formula & space group & functional & result \\
\hline
SnNi$_2$Sc & P6$_3$/mmc & r²SCAN & shear modulus G 57.3 GPa; Young's modulus E 151 GPa; Poisson's ratio ν 0.32; density 7.56 g/cm^3; bulk modulus 137 GPa; universal elastic anisotropy index 0.66 \\
In$_3$ZnLa & I-4m2 & r²SCAN & ΔE$_f$ -0.40 eV/atom \\
Ca5TaN5 & Pbcm & r²SCAN & mean atoms-in-molecules (AIM) basin volume for Ca 13.4 Å3; mean atoms-in-molecules (AIM) basin volume for Ta 12.8 Å3; mean atoms-in-molecules (AIM) basin volume for N 19.8 Å3 \\
Co$_3$ZrB$_2$ & R-3m & r²SCAN & reflectivity for light of wavelength 450 nm 51 %; reflectivity for light of wavelength 550 nm 56 %; reflectivity for light of wavelength 633 nm 60 %; reflectivity for light of wavelength 650 nm 60 % \\
Y$_2$LaSb$_3$ & Immm & r²SCAN+rVV10 & 5d-projected electron count per La site in the occupied bands 2.0; 4f-projected electron count per La site in the occupied bands 0.2; occupied La 4f band centre relative to E$_F$ -1.38 eV; 4d-projected electron count per Y site in the occupied bands 1.9; 5s-projected electron count per Sb site in the occupied bands 1.5; occupied Sb 5s band centre relative to E$_F$ -8.86 eV \\
Y$_6$Ge$_2$Se$_3$S & C2/m & r²SCAN & ΔE$_f$ -1.83 eV/atom \\
OsCa$_2$K$_3$O$_6$ & C2/m & HSE & computed band-gap energy 2.98 eV \\
Fe$_4$MnHf & F-43m & r²SCAN & Im ε$_{inter}$ at ħω = 0.5 eV 80; Im ε$_{inter}$ at ħω = 0.75 eV 59; Im ε$_{inter}$ at ħω = 1 eV 50; Im ε$_{inter}$ at ħω = 1.25 eV 37; Im ε$_{inter}$ at ħω = 1.5 eV 30; Im ε$_{inter}$ at ħω = 2 eV 29 \\
CrTaO4 & C2/m & r²SCAN+U & antiferromagnetic ordering temperature 29 K; T$_{MF}$ 69 K; asymptotic Curie temperature 60 K \\
BiAuAg$_6$ & P4/mmm & r²SCAN & bare conduction-electron plasma energy E$_p$ 6.45 eV; lowest unscreened intraband plasma energy over electric-field directions 6.27 eV; −ε′/ε″ (633 nm) 1.3; total solar absorptance of an opaque surface 24 %; fraction of daylight transmitted by a 10-nm-thick film 35 %; spectral width of the hyperbolic regime 0.00 eV \\
Dy2Co(SO4)2(TeO3)2 & P-1 & r²SCAN+U & C24 1.2 GPa; C25 -11.0 GPa; C26 -2.3 GPa; C34 9.5 GPa; C35 -4.2 GPa; C36 11.9 GPa \\
C$_9$H$_9$NO$_5$S & P-1 & r²SCAN+rVV10 & conduction-band density-of-states effective mass 8.8 m_0; 300 K effective density of conduction-band states N$_C$ 6.6e+20 per cm³; gap to the next-higher conduction band 0.36 eV; hole effective mass m$_h$* 19 m_0; m$_{dh}$* 14 m_0; hole effective density of states (Nv) at 300 K 1.3e+21 per cm³ \\